- monoclinic ZrPbO4 (P2/c), temperature: 300, bands: hse06, doping: 18: Boltzmann transport at a constant relaxation time (r2SCAN's bands fitted to HSE06's, with spin-orbit coupling) Seebeck coefficient at 300 K and a hole concentration of 10¹⁸ cm⁻³ in the constant relaxation time approximation 744 uV/K, conductivity effective mass mc* at a hole concentration of 10¹⁸ cm⁻³ and 300 K 2.22 m_0, p-type Fermi surface complexity factor Nv*K* (10¹⁸ cm⁻³, 300 K) 5.6, p-type power factor maximised over carrier concentration at 300 K for a 10 fs scattering time 32.1 μW/(cm K²), doping-optimized p-type power factor along the most favorable axis at 300 K for a 10 fs scattering time 52.5 μW/(cm K²), thermoelectric power factor (PF) anisotropy ratio, best/worst axis, with hole doping optimised for the best axis (T = 300 K) 3.3